Crystal & System & Method & Remark & Result \\
\hline
the reaction Mo(CH2CHCH2)Cp(CO)2* → Mo(CH2CHCH2)Cp(CO)* + CO* on Mo(321) precovered with 10.8 O per nm² & 1.67 nm² cell & harmonic transition-state theory on RPBE//rev-vdW-DF2 & the barrier may be far too high, as the path may not begin at the reactant's lowest pose; the saddle has no imaginary mode on a rigid slab; may be too fast, as any rise to the separated fragments isn't counted & log10 of the reaction probability per collision from the gas (300 °C, if the layer doesn't block it) -38.7 \\
loss of one H atom from adsorbed Ir(CH$_2$CHCH$_2$)(CO)$_3$ to the Ir(111) surface, leaving Ir(CH$_2$CCH$_2$)(CO)$_3$* and H*, at an oxygen precoverage of 7.4 atoms per nm² & slab cell with a surface area of 1.61 nm² & harmonic transition-state theory on r2SCAN+rVV10//rev-vdW-DF2 & the same calculation in rev-vdW-DF2 missed its lab check on clean surfaces' barriers; the barrier may be far too high, as the path may not begin at the reactant's lowest pose; may be too fast, as any rise to the separated fragments isn't counted & log10 of the reaction probability per collision from the gas (300 °C, if the layer doesn't block it) 0.0 \\
reaction Ru(C6H6)(chd)* → Ru(cyclo[CCHCHCHCHCH])(chd)* + H* on Ru(10-15) precovered with 5.9 O per nm² & 1.69 nm² cell, chd: 1,3-cyclohexadiene & harmonic transition-state theory on rev-vdW-DF2 & this method missed its lab check on clean surfaces' barriers; the layer rearranges into a higher form than its reference, and a lower one may exist; the search may have missed a lower arrangement of the layer; may be too fast, as any rise to the separated fragments isn't counted & log10 of the reaction probability per collision from the gas (300 °C, if the layer doesn't block it) 0.0 \\
Rh–acac bond scission in Rh(acac)(CO)$_2$* yielding Rh(CO)$_2$* + acac* on Rh(211) precovered by 5.6 Al per nm² & 1.78 nm² cell, acac: acetylacetonate & harmonic transition-state theory on optB88-vdW//rev-vdW-DF2 & the same calculation in rev-vdW-DF2 missed its lab check on clean surfaces' barriers; the barrier may be too high, as the path starts above the reactants' lowest state; may be too fast, as any rise to the separated fragments isn't counted; further bonds break past the saddle & log10 of the reaction probability per collision from the gas (300 °C) 0.0 \\
the reaction Ni(CH2CHCH2)(Cp)* → Ni(Cp)* + CH2CHCH2* on Ni/Si-terminated NiSi(111) precovered with 7.8 Ni per nm² & 1.16 nm² cell & harmonic transition-state theory on r2SCAN+rVV10//rev-vdW-DF2 & the same calculation in rev-vdW-DF2 missed its lab check on clean surfaces' barriers; the barrier may be far too high, as the top wasn't joined to the reactant; a lower path, on which other bonds change too, may exist; no saddle, as the path falls straight to the products; may be too fast, as any rise to the separated fragments isn't counted & log10 of the reaction probability per collision from the gas (300 °C) 0.0 \\